crystal  space group  case  method  remark  result
single missing O atom in a stack of amorphous ZrO2 between two TiN(001) electrodes with 5.2 further O atoms per nm²  -  4-fold Zr-coordinated site in a-ZrO2, 5.9 Å from the electrode's outermost plane at interface 2, 8.6×10¹³ cm⁻²  r²SCAN  one site in one model  defect charge state with EF aligned to the electrode Fermi level 2 e; electron transfer to the electrode from the defect (QTAIM/Bader), number of electrons 0.69; minimum Zr–Zr separation across the vacancy 3.68 angstrom
gas-phase dissociative ionization e⁻ + i-C3F7 → C3F6⁺ + F + 2 e⁻  -  parent molecule: heptafluoroisopropyl radical  PBE0-D3(BJ)//ωB97X-D3(BJ)  not checked against measurements  thermochemical onset at 0 K 13.09 eV
amorphous InGaZnO4 (cooled at 270 K/ps)  -  O atom (neighbours Ga at 1.86 Å (which has 4 O), Zn at 2.05 Å (4 O), In at 2.18 Å (6 O), In at 2.36 Å (6 O); 2.58 Å from the defect) at an O vacancy (charge 0; the missing O was bonded to 1 In, 2 Ga and 1 Zn; nearest metals In at 1.2 Å, Ga at 1.7 Å, Ga at 2.3 Å, Zn at 2.6 Å and In at 3.6 Å)  HSE06 ΔSCF on r2SCAN geometries  not checked against measurements; a learned potential made the glass  core-electron binding energy shift ΔCEBE of O 1s from the O mean in the defect-free film 0.48 eV
the gas-phase ligand exchange SiHCl3 + Al(CH3)3 → SiHCl2CH3 + Al(CH3)2Cl  -  -  transition-state theory with Eckart tunneling on PBE0-D3(BJ)//ωB97X-D3(BJ)  not checked against measurements  decadic logarithm of the reaction rate constant in cm³ per molecule per second at 100 °C in the high-pressure limit -23.1; decadic logarithm of the reaction rate constant in cm³ per molecule per second at 200 °C in the high-pressure limit -21.4; decadic logarithm of the reaction rate constant in cm³ per molecule per second at 300 °C in the high-pressure limit -20.3; decadic logarithm of the reaction rate constant in cm³ per molecule per second at 400 °C in the high-pressure limit -19.5
the hcp Ru(0001) / 3 atomic planes of Ta-terminated rock-salt TaN(111) / CsCl-type RuAl(110) junction  -  listed from the bottom up, matched at 21:16:11 surface cells, strained by up to 2.7%, each crystal's close-packed rows turned from the last one's by 11° then 11°  r2SCAN + Landauer transport  this method missed its lab check on sharp joins of pure metals; an idealized interface; it has moments that may be an artifact  RA product 1.89 fΩ m²; average electron reflection coefficient, incident from the bottom Ru 76.6 %; R̄ for electrons incident from the upper RuAl 71.2 %; ballistic Landauer conductance per unit area 0.3911 ×10¹⁵ S/m²
free-standing (010) slab of monoclinic (P21/c) ZrO2 with 6 cation layers  -  1 × (O → 2 F) per face per cell, cell area 27 Å²  r2SCAN on r2SCAN+rVV10 geometries  not checked against measurements  surface energy per unit area (mean of both faces, relative to the crystal and free HF and H2O at 0 K) 0.13 J m⁻²; total energy referenced to the monoclinic (P21/c) bulk crystal and isolated HF and H2O at T = 0 K 37.1 meV per cation; total-energy change per oxygen atom of the bare film replaced by 2 F, with uptake of HF and release of H2O (exothermic if negative) -2.099 eV; absolute vacuum-level difference between the two surfaces 0.00 eV
(101) surface of α-cristobalite SiO2 with a single-silanol density of 4.9 nm⁻²  -  etch step (*O)SiF3 + H2(g) → *OH + SiHF3(g) (H2 breaking the last Si-O back bond; once the site has reacted with 2 HF), periodic slab with a lateral area of 1.63 nm²  r2SCAN+rVV10  this method missed its lab check on barriers  activation barrier relative to the adsorbed reactants 2.23 eV; relative TS energy (separated reactants = 0) 2.16 eV; backward barrier from the surface-bound products 1.21 eV; overall Ea (max. rise from any state to a later one, incl. desorption) 2.23 eV
gaseous GaMe2(OSiH3)  -  name: dimethyl(siloxo)gallium  r2SCAN-D4//ωB97X-D3(BJ)  not checked against measurements  ionization energy without geometry relaxation 9.33 eV; adiabatic ionization energy (AIE) 8.88 eV; adiabatic electron affinity EA_ad 0.40 eV; vertical electron detachment energy of the anion 1.40 eV
amorphous 3:2:1 indium-gallium-zinc oxide  -  In atom (bonded to 5 O at 2.05 to 2.40 Å), defect-free, melt-quenched sample 1  LAK on r2SCAN geometries  such values missed their lab check, which had only other elements; a learned potential made the glass  ¹¹⁵In C_Q 187 MHz
interstitial O in amorphous In-Ga-Zn oxide (In:Ga:Zn = 1:3:6)  -  at a site where it rests at charge 0 as a peroxide ion, with O bonded to Ga at 2.25 Å, In at 2.27 Å, and O bonded to Ga at 1.92 Å, Zn at 2.03 Å, Zn at 2.27 Å  HSE  a learned potential made the glass; not checked against measurements, and a related check on crystals missed; a single hole may be bound too weakly; one site in one model  (0/-1) defect level below the bottom of the conduction band 0.63 eV; (-1/-2) defect level below the bottom of the conduction band 1.22 eV; (0/-1) defect level above the top of the valence band 2.01 eV; (-1/-2) defect level above the top of the valence band 1.42 eV
a stack of WSe2, MoSe2 and WSe2 (bottom to top) in AbA BaB AbA stacking  -  sites lettered from the bottom, anions in capitals, strained to a common lattice  rev-vdW-DF2 with spin-orbit coupling  not checked against measurements  valence band edge Ev(K) relative to the vacuum above the top surface -5.082 eV; contribution of layer 1 from the bottom to the valence band maximum 48 %; contribution of layer 2 from the bottom to the valence band maximum 3 %; contribution of layer 3 from the bottom to the valence band maximum 48 %; conduction band minimum at 0.53 of the way along Γ–K relative to the top vacuum level -4.160 eV; layer-resolved CBM weight (layer 1, numbered bottom to top) 21 %
HfI4(s)  -  chain structure, C2/c, Z = 4 (primitive cell)  rev-vdW-DF2  this method missed its lab check on differences between like compounds; melting and decomposition are ignored; the crystal's vibrations may need more k-points; this functional's sublimation energies depend on the pseudopotentials  log10 of the vapor pressure in Pa at 25 °C -5.5; log10 of the vapor pressure in Pa at 150 °C 0.5; log10 of the vapor pressure in Pa at 200 °C 2.0; log10 of the vapor pressure in Pa at 250 °C 3.2; sublimation point at 1 Torr 476 K
amorphous In-Ga-Zn oxide (In:Ga:Zn = 2:1:1)  -  O atom (bonded to 2 In and 1 Ga at 1.87 to 2.13 Å), defect-free, quenched sample 1  HSE06 on r2SCAN geometries  such values missed their lab check; a learned potential made the glass  oxygen-17 quadrupolar coupling C_Q 2.34 MHz
ScF3(100), fivefold site  -  reaction Sc* + TMEDA(g) → Sc(TMEDA)* (TMEDA = tetramethylethylenediamine) at a top Sc atom (originally bonded to 5 F), lateral cell area of 1.62 nm²  rev-vdW-DF2//r2SCAN+rVV10  not checked against measurements  reaction energy for uptake of the ligand -1.80 eV
AlMe3 adsorbed on Si0.5Ge0.5(100)-(2×1), with one H on each dimer atom  -  molecularly adsorbed at 0.82 per nm²  r2SCAN+rVV10  one random arrangement of the alloy; at best metastable, as a reacted form is lower in r2SCAN+rVV10  surface deformation energy 0.04 eV; adsorbate distortion energy 0.06 eV; interaction term of the adsorption energy, with adsorbate and surface in their deformed geometries -0.65 eV; nonlocal correlation contribution to the adsorption energy (dispersion) -0.31 eV
B19 Mg0.5Cd0.5  -  DFT-r2SCAN optimised structure, b0 < a0 < c0  LAK + Boltzmann transport with a constant mean free path  not checked against measurements  orbital contribution to the transverse MR ratio (3-axis avg., B·λ = 100 T·nm) 3.7 %; orbital contribution to the transverse MR ratio (3-axis avg., B·λ = 1000 T·nm) 83 %; ordinary (orbital) longitudinal magnetoresistance averaged over three axes at a field–mean-free-path product of 100 T nm 1.6 %; ordinary (orbital) longitudinal magnetoresistance averaged over three axes at a field–mean-free-path product of 1000 T nm 31 %
wurtzite AlN(0001) film sandwiched between two Cu(111) electrodes under short-circuit boundary conditions  -  8 cation planes thick, fcc Cu strained to fit the film, abrupt single-domain model, at the interface that the polarization points toward  r2SCAN+rVV10  not checked against measurements  d(outermost film cations–first electrode plane) 2.33 angstrom; vertical buckling in the electrode's terminating layer at the interface 0.19 angstrom; QTAIM charge per unit area on the closer half of the electrode -5.14 e/nm²; mean Bader charge on the outermost nitrogen atoms of the film -2.40 e; maximum height of the film's N atoms above its outermost cation plane -0.61 angstrom
HCO(a) → CH(a) + O(a) on CoSi(100)-Co/Si  -  -  RPBE//rev-vdW-DF2  not checked against measurements  energy of reaction with all species adsorbed separately -0.11 eV
β-Si3N4(0001) slab carrying 6.0 OH and 6.0 NH surface groups per nm²  -  reaction O-H* + Ru(acac)2(CO)2 → O-Ru(acac)(CO)2* + Hacac (Ru(acac)2(CO)2 = bis(acetylacetonato)dicarbonylruthenium), 1.50 nm² surface unit cell, gas-phase pressure of 10 Pa  transition-state theory on ωB97M-V//r2SCAN+rVV10  r2SCAN+rVV10 missed its lab check on sticking probabilities; the saddle may be that of another motion; the slab has a lower form  log10(r_net / s⁻¹) per site at 150 °C, competing reactions neglected -6.6; log10(r_net / s⁻¹) per site at 250 °C, competing reactions neglected -5.0; log10(r_net / s⁻¹) per site at 350 °C, competing reactions neglected -4.4; log10(r_net / s⁻¹) per site at 450 °C, competing reactions neglected -4.0
amorphous 3:1:1 indium-gallium-zinc oxide  -  O atom (neighbours Zn at 1.95 Å (which has 4 O), In at 2.08 Å (4 O), In at 2.20 Å (6 O), Zn at 2.22 Å (5 O); 2.69 Å from the defect) at an O vacancy holding one H (charge +1; as H on metal; the missing O was bonded to 1 In and 3 Zn; nearest metals In at 2.0 Å, Zn at 2.1 Å, Zn at 2.2 Å, Zn at 2.7 Å and Zn at 3.2 Å)  LAK on r2SCAN geometries  such values missed their lab check; a learned potential made the glass  oxygen-17 quadrupolar coupling C_Q 4.78 MHz; asymmetry parameter η of the electric field gradient tensor 0.23
Mn at the fcc Cu Σ9 (221)[1-10] symmetric tilt GB  -  1 solute atom per 0.77 nm²  GGA-PBEsol  only its sign in r2SCAN was checked against measurements  Rice-Wang strengthening energy per solute atom (positive = strengthening, negative = embrittling), solute left at its as-cleaved site 0.13 eV
V2AlC  P63/mmc  Cu on V's site  optB86b-vdW on r2SCAN geometries  not checked against measurements  heat of solution of copper (references: bulk Cu and bulk V) 2.54 eV
NbBe3  R-3m  r2SCAN structure  r2SCAN + SOC  -  ρ₀λ product along a (constant mean free path approximation) 17.3 ×10⁻¹⁶ Ω m²; ρ₀λ product along c (constant mean free path approximation) 23.9 ×10⁻¹⁶ Ω m²; ρλ product (constant mean free path, from the direction-averaged conductivity) 19.1 ×10⁻¹⁶ Ω m²
CF3 adsorbed on Rh(111) precovered with 6.0 O per nm²  -  1.01 nm² cell  rev-vdW-DF2  -  q_ads (Bader) -0.23 e; ΔWF on adsorption 0.30 eV; largest harmonic frequency of the adsorbed species 1006 1/cm